Calculated properties

rev-vdW-DF2 run on subsurface interstitial N under the Al-terminated RuAl(100) surface, the most weakly bound atom of an adsorbed layer of 9.8 N atoms/nm² (7 per cell), with the others left on the surface, most stable site up to 2.15 Å deep finished: N vibrational frequency (lowest of three modes, frozen lattice) = 487 1/cm, N vibrational frequency (second highest of three modes, frozen lattice) = 534 1/cm, N vib. freq. (fixed host, max. of 3 modes) = 647 1/cm
rev-vdW-DF2 run on subsurface interstitial N under the Al/Sc-terminated Al3Sc(111) surface, 1.1 N atoms/nm², most stable site 2.15 to 4.3 Å deep finished: N vibrational frequency (lowest of three modes, frozen lattice) = 397 1/cm, N vibrational frequency (second highest of three modes, frozen lattice) = 404 1/cm, N vib. freq. (fixed host, max. of 3 modes) = 510 1/cm
rev-vdW-DF2 run on transition state of nitrogen in-diffusion at the (110) surface of tungsten, N at 1.8 at./nm², between its strongest binding sites on the surface and within 2.15 Å below it finished: frequency ν of the softer of the two N vibrations perpendicular to the diffusion path, host held fixed = 580 1/cm, ν⊥(N) (higher of two modes perpendicular to the path, fixed host) = 685 1/cm
rev-vdW-DF2 run on subsurface nitrogen occupying an interstitial position in Pt(111), least tightly bound of 2 adsorbed N per cell (4.2 per nm²), incorporated at its most favorable site up to 2.15 Å into the slab, with the others kept on the surface finished: N vibrational frequency (lowest of three modes, frozen lattice) = 491 1/cm, N vibrational frequency (second highest of three modes, frozen lattice) = 661 1/cm, N vib. freq. (fixed host, max. of 3 modes) = 664 1/cm
rev-vdW-DF2 run on N adatom on Ir(111), most favorable site of the most weakly adsorbed atom at a surface coverage of 10.3 N atoms per nm² (6 per supercell), the rest left on the surface (remark: metastable, as a structure with two adatoms bonded lies lower) finished: N vibrational frequency (lowest of three modes, frozen lattice) = 456 1/cm, N vibrational frequency (second highest of three modes, frozen lattice) = 504 1/cm, N vib. freq. (fixed host, max. of 3 modes) = 583 1/cm
rev-vdW-DF2 run on subsurface nitrogen occupying an interstitial position in Rh(100), 1.7 N atoms/nm², lowest-energy site 2.15–4.3 Å below the surface finished: N vibrational frequency (lowest of three modes, frozen lattice) = 434 1/cm, N vibrational frequency (second highest of three modes, frozen lattice) = 479 1/cm, N vib. freq. (fixed host, max. of 3 modes) = 480 1/cm
rev-vdW-DF2 run on atomic N on the Si-terminated tetragonal MoSi2(112) surface, the most weakly bound atom of an adsorbed layer of 4.8 N atoms/nm² (4 per cell), with the others left on the surface, most stable site finished: N vibrational frequency (lowest of three modes, frozen lattice) = 371 1/cm, N vibrational frequency (second highest of three modes, frozen lattice) = 590 1/cm, N vib. freq. (fixed host, max. of 3 modes) = 641 1/cm
DFT (r2SCAN) run on additional N atom in a-Ta₂N, in one cell, at the highest saddle of the easiest endless path, with nearby atoms Ta 1.98, Ta 2.01, Ta 2.01, Ta 2.02 Å away (remark: a learned potential made the glass; no mode is imaginary here, as the unstable one also moves the host) finished: N vibrational frequency (frozen host, lowest of three modes) = 491 1/cm, second-highest of the three vibrational frequencies of N in the frozen host = 540 1/cm, ω_max of the three N vibrational modes in the frozen-host approximation = 700 1/cm
rev-vdW-DF2 run on transition state for N diffusion into Si-terminated TaSi₂(10-12), N at 1.0 at./nm², between its strongest binding sites on the surface and within 2.15 Å below it finished: frequency ν of the softer of the two N vibrations perpendicular to the diffusion path, host held fixed = 320 1/cm, ν⊥(N) (higher of two modes perpendicular to the path, fixed host) = 727 1/cm